Computed values

Formula & Space group & Case & Functional & Remark & Result & observed \\
\hline
AlBPSb & P3m1 & +0.8% [0001] uniaxial strain & PBEsol & - & transverse sound velocity v$_t$ of the polycrystalline aggregate 3.791 km s⁻¹; Debye characteristic temperature from elastic data 465.2 K & - \\
B1 CaS & - & - & PBEsol & - & conduction-band effective mass 0.40 m_e & - \\
zinc-blende CdSe & F-43m & (001) plane strained biaxially by +2.4%, remaining dimensions unchanged & WC & - & theoretical electronic band gap 0.30 eV & unstrained CdSe (zincblende, F-43m): band gap = 1.7 eV (300 K) \\
w-BN & - & - & GFN1-xTB (tight binding) & doubtful & conduction-band effective mass 1.34 m_e & - \\
ordered Ga$_{0.5}$Al$_{0.5}$P & P-4m2 & - & PBEsol & - & G$_{VRH}$ 49.07 GPa; polycrystalline Young's modulus (Hill) 123.6 GPa; c$_{11}$ 160.5 GPa; c$_{12}$ 33.54 GPa; c$_{13}$ 63.07 GPa & - \\
beta-cristobalite SiO$_2$ & I-42d & 4 GPa & PBEsol & - & volume change -14.66 % & - \\
layered LiRhO$_2$ & - & - & GW (G₀W₀@PBE) & - & theoretical electronic band gap 2.62 eV & - \\
hexagonal La$_2$O$_2$S & - & (0001) in-plane biaxial strain of +2.4% & MACE-MPA-0 (machine-learned potential) & - & E$_{strained}$ − E$_{unstrained}$ 10.41 meV atom⁻¹; avg. in-plane stress (+ = tension) 3.327 GPa & - \\
WNb2CN2 & P-6m2 & - & r2SCAN & - & enthalpy of formation -0.74 eV per atom & - \\
alpha-NiS & - & - & LDA & - & electronic density of states near the Fermi level (within about 0.2 eV) 0.592 states/eV per atom; avg. Fermi velocity v$_F$ 3.752 10⁵ m/s & - \\
Ru$_5$Ir & R32 & - & SevenNet-l3i5 (machine-learned potential) & - & c$_{44}$ 95.45 GPa; ν$_H$ 0.367; v$_L$ (polycrystal) 5.665 km s⁻¹; transverse sound velocity v$_t$ of the polycrystalline aggregate 2.600 km s⁻¹; Debye characteristic temperature from elastic data 361.6 K & - \\
InAuAgSb & P3m1 & - & PW91 & - & enthalpy of formation -0.10 eV per atom & - \\